First-principles data

crystal, space group, case, theory, remark, result
SrSnSe2, No. 166, -, HSE12, -, calculated smallest direct gap 1.816 eV
TiTe2, Fd-3m, -, DFT (r2SCAN), -, Poisson's ratio (Hill average) 0.276; longitudinal speed of sound in a polycrystal 3.195 km/s; transverse speed of sound in a polycrystal 1.778 km/s; elastic Debye temperature 193.0 K
Pd3Hf, No. 221, -, DFT (r2SCAN), -, shear modulus (Hill average) 92.00 GPa; Young's modulus (Hill average) 239.3 GPa; elastic constant C11 295.6 GPa; elastic constant C12 152.0 GPa; elastic constant C44 108.6 GPa; highest zone-centre vibration of the computed cell 227.2 cm⁻¹
OsInOCl4, No. 12, -, rVV10, -, density of states within about 0.2 eV of the Fermi level 0.361 states/eV per atom; shear modulus (Hill average) 23.93 GPa; Young's modulus (Hill average) 59.80 GPa; Poisson's ratio (Hill average) 0.250
CaMoO4, No. 13, -, DFT (r2SCAN), -, mean distance from the Mo site to its 6 nearest neighbours 2.126 Å
MoB4, No. 194, -, LDA (VWN), -, density of states within about 0.2 eV of the Fermi level 0.132 states/eV per atom
Sn2PtSSe5, No. 156, -, rVV10, -, elastic constant C44 10.90 GPa; Poisson's ratio (Hill average) 0.292
BaCaZnTe3, No. 63, +2.25% shear strain between [001] and [100], mBJ, -, calculated smallest direct gap 2.181 eV
KLiPdCl6, No. 149, "-2.4% biaxial strain in the (11-20) plane, other dimensions held", DFT-PBEsol, -, "energy relative to the unstrained cell 3.482 meV/atom; mean in-plane stress, positive in tension -0.947 GPa"
Pd3Ge2, No. 164, -, optB88-vdW, -, volume 17 Å³ per atom
In2Se, P-3m1, -0.5% biaxial strain in the (11-20) plane, optB86b-vdW, -, volume 27 Å³ per atom
Rb2AgF3, No. 71, -, DFT-PBEsol, -, lowest optical phonon at the zone centre (negative if imaginary) -69.78 cm⁻¹; mean electronic relative permittivity 2.608; long-wavelength refractive index (mean over directions) 1.615
K2TeSe3, No. 9, -, DFT (r2SCAN), doubtful: it relaxed to a cell whose proportions differ from the given one's by over 8%; without LO-TO splitting, top optical phonon 231 cm⁻¹
ScLa2Al2, No. 65, -, DFT-PBEsol, -, longitudinal speed of sound in a polycrystal 4.145 km/s; transverse speed of sound in a polycrystal 2.399 km/s; elastic Debye temperature 267.5 K
Cs2SrCaAs2, No. 115, -, DFT-PBEsol, -, volume 38 Å³ per atom
K3BAsP, No. 9, -, r2SCAN+D3(BJ)-ATM, -, static permittivity 8
TiNi3Al2, No. 123, -, PET-OMat-S (machine-learned potential), -, elastic constant C44 92.70 GPa; Poisson's ratio (Hill average) 0.375
Ga4P2AsSb, No. 156, -2% uniaxial strain along [1-100], DFT (r2SCAN), -, lowest optical phonon at the zone centre (negative if imaginary) 43.44 cm⁻¹
MnSe, I-4m2, -, LAK, -, net moment 0.0 μB per atom
In2Al2AsP3, No. 160, -, DFT-PBEsol, doubtful, lattice thermal conductivity along the c axis at 300 K 11.06 W/(m K)
InGa2N2As, No. 44, +1.5% biaxial strain in the (001) plane, hybrid DFT (HSE06), -, calculated band gap 0.0 eV
K3ScCl6, No. 148, +1.6% uniaxial strain along [0001], MACE-MPA-0 (machine-learned potential), -, volume 32 Å³ per atom
CdSiBr6, No. 148, -, SevenNet-l3i5 (machine-learned potential), -, volume 28 Å³ per atom
Lu2RhNi3, No. 166, -, vdW-DF-cx, -, calculated band gap 0.0 eV
CsMgAs, C2/m, -, DFT-PBEsol, doubtful, mean electronic relative permittivity 7.085; long-wavelength refractive index (mean over directions) 2.662
NaDyS2, R-3m, +2% biaxial strain in the (11-20) plane, MACE-MPA-0 (machine-learned potential), without LO-TO splitting, top optical phonon 258 cm⁻¹
BS, No. 42, -, DFT (r2SCAN), -, calculated smallest direct gap 3.472 eV
Zr4AlC2As, P-6m2, -, SG4, -, calculated band gap 0.0 eV
ScSbS2F2, Pmn21, -, rVV10, without LO-TO splitting, top optical phonon 497 cm⁻¹
HfZrCu2, No. 99, -, r2SCAN+SOC, -, volume 17 Å³ per atom
chalcopyrite CuBSe2, -, "+3% uniaxial strain along [110], other dimensions held", DFT (r2SCAN), -, mean distance to the nearest neighbour 2.171 Å; shortest distance from Cu to its first shell of neighbours 2.392 Å; longest distance from Cu to its first shell of neighbours 2.430 Å
KLiHgTe2, No. 119, -, DFT-PBEsol, -, volume 30 Å³ per atom